At the LAK on r2SCAN geometries level, MgZnO2 (Pmc21) with Ge on 6.25% of the Mg sites (1.3×10²¹ cm⁻³) (ordered alloy, periodic array of neutral dopants, at the undoped r2SCAN lattice, no spin-orbit coupling) (remark: not checked against measurements; the valence band edge is ill-defined) shows a change in energy with doping of the lowest level arising from valence band edge splitting of -0.080 eV, a spectral weight (SW) of the lowest of the levels split from the top of the valence band of 65 %, a doping-induced shift of the second-lowest VBM-derived level of 0.217 eV and a spectral weight of the second-lowest sublevel of the split valence band edge of 22 %. According to LAK on r2SCAN geometries, an O atom (bonded to 1 In, 1 Ga and 1 Zn; 2.48 Å from the defect) at an O vacancy holding one H (charge +1; as H on metal; the missing O was bonded to 2 In and 2 Zn; nearest metals Zn at 1.5 Å, In at 2.2 Å, In at 2.3 Å, Zn at 2.3 Å and Zn at 3.4 Å) in In-Ga-Zn oxide (amorphous, 3:1:1 metal atomic ratio) (remark: such values missed their lab check; a learned potential made the glass; the sign means little, as η is near 1) has a ¹⁷O NMR quadrupolar coupling parameter C_Q of -2.81 MHz. At the transition-state theory on PBEsol with r2SCAN+rVV10's prefactor level, a lone Ir ad-atom on Ag(100) (remark: the same calculation in r2SCAN+rVV10 missed its lab check on barriers; functionals disagree on its spin; the prefactor is assumed, and may be tenfold off) shows a per-path rate constant for adatom exchange with a surface atom at 25 °C of 230000 s⁻¹, a per-path rate constant for adatom exchange with a surface atom at 100 °C of 6.2e+06 s⁻¹, a per-path rate constant for adatom exchange with a surface atom at 250 °C of 2.7e+08 s⁻¹ and a per-path rate constant for adatom exchange with a surface atom at 400 °C of 2.2e+09 s⁻¹. According to DD-PBE0 on HSE06 geometries, a vacancy on the oxygen sublattice adjacent to fluorine replacing oxygen in theta-Al₂O₃ (charge 0, spin 1/2, on the O site with 3 Al at a mean 1.83 Å and the O site with 3 Al at a mean 1.79 Å, about C1 symmetry, nucleus: Al with 2 O at 1.82 to 1.85 Å and 1 Al at 2.46 Å, with the most spin) (remark: the isotropic part lacks core polarization) has a ²⁷Al isotropic hyperfine coupling constant of 14.2 MHz and a ²⁷Al anisotropic hyperfine constant b (A∥ = a + 2b) of 33.8 MHz. At the r2SCAN+rVV10 level, the reaction Sn(CF3COO)* + 3 F* → Sn vacancy + SnF3(CF3COO)(g) at a top Sn atom (originally bonded to 6 F) on (001) surface of SnF₄ (1.65 nm² supercell) (remark: not checked against measurements) shows a desorption energy of the etching product of 4.41 eV. At the RPBE//rev-vdW-DF2 level, Si₃H₈* dissociation to SiH₃SiH₂SiH₂* + H* on the Si-terminated (011) surface of MnP-type RhSi, axes ordered b < a < c, with a precoverage of 12.6 Si per nm² (supercell area of 1.58 nm²) (remark: not checked against measurements; the search may have missed a lower arrangement of the layer) shows a reaction energy at infinite separation of the adsorbed species of -0.80 eV. According to HSE06 on r2SCAN geometries, an In atom (with a share of the trapped electrons; neighbours O at 2.18, 2.19 and 2.36 Å; nearest metal Zn at 3.01 Å; 2.35 Å from the defect) at an O vacancy holding one H (charge -1; as H on metal; the missing O was bonded to 4 In; nearest metals In at 1.9 Å, In at 2.1 Å, In at 2.4 Å, In at 2.9 Å and Ga at 3.5 Å) in In-Ga-Zn oxide (amorphous, 3:2:1 metal atomic ratio) (remark: such values missed their lab check, which had only other elements; a learned potential made the glass; it may ionize in a larger cell; metals trap two of the electrons, and in HSE06 such forms are almost never as stable as charge +1) has a ¹¹⁵In C_Q of -304 MHz and an electric field gradient asymmetry parameter of 0.60. According to HSE06-D3(BJ) on r2SCAN+rVV10 geometries, a bilayer of PtSSe (Se-Pt-S from the bottom) on HfS2 in AbC CbA stacking (sites lettered from the bottom, anions in capitals, strained to a common lattice) (remark: not checked against measurements) has an electrostatic potential of the top vacuum region relative to the bottom one of -687.3 mV.